compound & symmetry & system & functional & compression modulus [GPa] \\
\hline
FeMnNi$_{2}$ & Pmmm & (3,3) superlattice & MEAM (force field) & 169 \\